DFT results

MnFeGa (space group P63/mmc) by DFT-r2SCAN => magnetic moment 1.96 Bohr magnetons per atom
NaOsTeO6 (space group P312) by DFT-r2SCAN => magnetic moment 0.00 Bohr magnetons per atom
CsCaMn2Br8 (space group P-3) by r2SCAN+U+rVV10 => magnetic moment 0.75 Bohr magnetons per atom
Mo4O11 (space group P1) by r2SCAN+U => magnetic moment 0.00 Bohr magnetons per atom
WCrAl2 (space group P4mm) by DFT-r2SCAN => magnetic moment 0.00 Bohr magnetons per atom
LaYSc3 (space group C2/m) by DFT-r2SCAN => magnetic moment 0.04 Bohr magnetons per atom
Sr4CaFe2O6S2 (space group P-4m2) by DFT-r2SCAN => magnetic moment 0.00 Bohr magnetons per atom
La3Mg7Zn4 (space group C2/m) by DFT-r2SCAN => magnetic moment 0.04 Bohr magnetons per atom
Tl3Mg2MnCl9 (space group P-3m1) by r2SCAN+U+rVV10 => magnetic moment 0.00 Bohr magnetons per atom
MnRh2Ir8 (space group C2/m) by DFT-r2SCAN => magnetic moment 0.20 Bohr magnetons per atom
Na3PaPu2Se6 (space group C2/m) by r2SCAN+rVV10 => magnetic moment 1.00 Bohr magnetons per atom
Ca2MgIrO6 (space group C2/m) by DFT-r2SCAN => magnetic moment 0.00 Bohr magnetons per atom